Calculated properties

Q: What does PET-OMAD-S (machine-learned potential) give for Zr2N2S (space group P-3m1)?
A: The Hill shear modulus is 85.12 GPa, the modulus of elasticity (Hill average) is 217.5 GPa, the elastic stiffness constant C11 is 287.1 GPa, the elastic stiffness constant C12 is 141.9 GPa, the elastic stiffness constant C13 is 90.93 GPa and the elastic stiffness constant C33 is 254.9 GPa.

Q: What does r²SCAN+D3(BJ)-ATM give for orthorhombic RbSc2Br7 (rubidium scandium bromide) (space group No. 65)?
A: The E_form is -2.06 eV atom⁻¹.

Q: What does SCAN0 give for trigonal ordered K1.5Na0.5Mo0.5W0.5O4 (space group No. 156)?
A: The theoretical direct band gap is 7.400 eV.

Q: What does SevenNet-0 (machine-learned potential) give for orthorhombic YSc2InN4 (yttrium scandium indium nitride) (space group No. 25)?
A: The minimum optical phonon frequency ω_min at the Γ point (imaginary modes negative) is 108.6 cm⁻¹.